First-principles data

harmonic transition-state theory on r2SCAN+rVV10//rev-vdW-DF2 predicts that the reaction HCOOH* → HCO* + OH* on Rh(111) precovered with 1.9 acac per nm² (1.57 nm² cell, acac: acetylacetonate) (remark: the same calculation in rev-vdW-DF2 missed its lab check on clean surfaces' barriers; the slab's lower magnetic state isn't used) has a log10 of the rate constant of the forward reaction in s⁻¹ at 200 °C of 8.8, a log10 of the rate constant of the forward reaction in s⁻¹ at 300 °C of 9.4, a log10 of the rate constant of the forward reaction in s⁻¹ at 400 °C of 9.8 and a log10 of the site-normalized backward rate constant in s⁻¹ at unit coverages, 300 °C of 8.0.

harmonic transition-state theory on optB88-vdW//rev-vdW-DF2 gives the surface reaction of adsorbed Si3H8 with adsorbed Br, giving adsorbed SiH3SiH2SiH2 and HBr, on Si-terminated tetragonal MoSi2(112) carrying 6.5 pre-adsorbed Br per nm² (1.24 nm² cell) (remark: the same calculation in rev-vdW-DF2 missed its lab check on clean surfaces' barriers; the surface itself rearranges; the layer has a lower arrangement that the search missed; the barrier may be too high, as the path starts above the reactants' lowest state; the layer rearranges into a higher form than its reference, and a lower one may exist) a 200 °C forward rate constant per site at unit coverages, log10(k/s⁻¹) of -14.6, a 300 °C forward rate constant per site at unit coverages, log10(k/s⁻¹) of -10.0 and a 400 °C forward rate constant per site at unit coverages, log10(k/s⁻¹) of -6.7.

harmonic transition-state theory on RPBE//rev-vdW-DF2 gives the reaction Ir(EtCp)(cod)* → Ir(cyclo[C(CHCH3)CHCHCHCH])(cod)* + H* on Ir(211) (cod: 1,5-cyclooctadiene) (remark: an adsorbate's ring lies on the surface, and has nearly left its metal) a log10 of the rate constant of the forward reaction in s⁻¹ at 200 °C of 5.6, a log10 of the rate constant of the forward reaction in s⁻¹ at 300 °C of 7.0, a log10 of the rate constant of the forward reaction in s⁻¹ at 400 °C of 8.0 and a log10 of the site-normalized backward rate constant in s⁻¹ at unit coverages, 300 °C of -6.9.

harmonic transition-state theory on r2SCAN+rVV10//rev-vdW-DF2 predicts that the reaction Ru(dmpd)2* + O* → Ru(dmpd)* + CH3C(CH2)CHC(CH3)CH2O* on Ru(0001) precovered with 5.0 O per nm² (1.59 nm² cell, dmpd: 2,4-dimethylpentadienyl) (remark: the same calculation in rev-vdW-DF2 missed its lab check on clean surfaces' barriers; the barrier may be far too high, as the path may not begin at the reactant's lowest pose; the path may rise further; only an estimate, as no saddle converged; may be too fast, as any rise to the separated fragments isn't counted) has a 200 °C forward rate constant per site at unit coverages, log10(k/s⁻¹) of 1.3, a 300 °C forward rate constant per site at unit coverages, log10(k/s⁻¹) of 3.6 and a 400 °C forward rate constant per site at unit coverages, log10(k/s⁻¹) of 5.3.